DFT results

rev-vdW-DF2 gives CH2C(CH)N adsorbed on Al-terminated θ-CuAl2(001) (remark: the surface itself rearranges) a shortest bond from adsorbate C to surface Al of 2.04 Å, a shortest bond from adsorbate N to surface Al of 1.89 Å, a C-H bond length within the adsorbate of 1.10 Å, a longest C-C bond length within the adsorbate of 1.47 Å and a C-N bond length within the adsorbate of 1.34 Å.